DFT results

[r2SCAN+rVV10] slab model of the tetragonal HfO2 (001) surface (P42/nmc, free-standing, 5 cation layers), orientation given in the axes of a 3.6 × 3.6 × 5.2 Å cell, both faces clean (remark: not checked against measurements; it may have no barrier to the lower form; only metastable): bond length averaged over cation layer 1 as counted from each of the two surfaces = 2.041 Å, bond length averaged over cation layer 2 as counted from each of the two surfaces = 2.101 Å, bond length averaged over cation layer 3 as counted from each of the two surfaces = 2.116 Å
[PBE0-D3(BJ)//ωB97X-D3(BJ)] gaseous RhO(acac)(CO), acac: acetylacetonate (remark: the singlet is spin-contaminated, so the true gap may be twice this): ES − ET = 29.8 kJ mol⁻¹